Calculated properties

| crystal | case | functional | remark | result |
|---|---|---|---|---|
| aqueous SiF3-CH2SiH3 + H2O reaction (Si–C cleavage, cluster model of SiC or SiCO) | 3 additional explicit water molecules, pure water, associative pathway, not the lowest one found | LC-ωPBE-D3(BJ)/SMD//B3LYP-D4 | this method missed its lab check | ΔG‡ at 25 °C (maximum rise in G from the reactants or any prior minimum) 147.7 kJ mol⁻¹ |
| initially bare Al(110), after adsorbing 4.4 H per nm² | removal of one surface atom as AlH(g), 0.90 nm² cell | rev-vdW-DF2//r2SCAN+rVV10 | not checked against measurements; a rebuilt layer, which a real surface needn't reach; an upper bound | E_removal (easiest site found, any ligands from the surface) 2.94 eV |
| the asymmetric 35.4° grain boundary (1 -4 1)/(-11 -4 5) (Σ27) in bcc Nb | - | GGA-PBEsol | not checked against measurements; may depend on the cell's size | grain boundary energy (γgb) 1.2 J m-2 |
| β-Ga2O3 (C2/m) with Cl on 5.56% of the O sites (3.2×10²¹ cm⁻³) | periodic array of neutral dopants, site beside 3 Ga (1 of them tetrahedral), at the undoped r2SCAN lattice, no spin-orbit coupling | LAK on r2SCAN geometries | not checked against measurements | free electrons per dopant 1 |
| C–Ar pair (neutral atoms, isolated) | lowest state found, φ defined by V(r) = (Z_1Z_2e²/4πε_0r)φ(r) | scalar-relativistic r2SCAN | not checked against measurements | screening function at an interatomic distance of 0.8 Å 0.0382; screening function at an interatomic distance of 0.9 Å 0.0256; screening function at an interatomic distance of 1 Å 0.0170; screening function at an interatomic distance of 1.1 Å 0.0113; screening function at an interatomic distance of 1.2 Å 0.00753; screening function at an interatomic distance of 1.3 Å 0.00510 |
| gas-phase dissociation Ge(CH2tBu)Cl3⁻ → Ge(CH2tBu)Cl2 + Cl⁻ | - | ωB97M-V//ωB97X-D3(BJ) | not checked against measurements | dissociation energy (T = 0 K) 1.64 eV |
| amorphous InGaZnO4 of low density (5.53 g/cm³) | O atom (neighbours Ga at 1.81 Å (which has 4 O), Zn at 1.99 Å (4 O), In at 2.06 Å (4 O); 1.8 Å from the defect) at an O vacancy (charge +2; the missing O was bonded to 3 In and 1 Ga; nearest metals Ga at 2.1 Å, In at 2.4 Å, In at 2.4 Å, In at 2.6 Å and In at 3.1 Å) | r²SCAN | such values missed their lab check; a learned potential made the glass | ¹⁷O quadrupolar coupling constant C_Q 5.28 MHz; EFG asymmetry parameter η 0.55 |
| MeOH adsorbed on amorphous Al2O3 with 7.2 OH per nm² | molecular adsorption, coverage 0.90 nm⁻² | r2SCAN+rVV10 | one small patch, and a learned potential made the glass; the surface is metastable, as it has a lower form | min. d(O–Al), adsorbate O to surface Al 1.98 Å; largest change in carbon-oxygen bond length on adsorption 0.027 Å; largest change in carbon-hydrogen bond length on adsorption -0.006 Å; largest change in oxygen-hydrogen bond length on adsorption 0.006 Å |